First-principles data

* HfO$_2$:(Ca,Ta) in the polar Pca2₁ phase, on 6.25% and 12.5% of cation sites respectively, 0 GPa, Hf$_{26}$Ta$_4$Ca$_2$O$_{64}$ quasirandom supercell, single configuration: HSE06 (remark: not checked against measurements) arithmetic mean of the Voigt and Reuss bulk moduli 201 GPa, polycrystalline shear modulus in the Hill approximation 106 GPa
* polar orthorhombic (Pca21) ZrO2 with Sc on 6.25% of the cation sites and W on 3.12% of the cation sites, stress-free, one quasi-random Zr29Sc2WO64 cell: PBEsol (remark: not checked against measurements) arithmetic mean of the Voigt and Reuss bulk moduli 198 GPa, polycrystalline shear modulus in the Hill approximation 101 GPa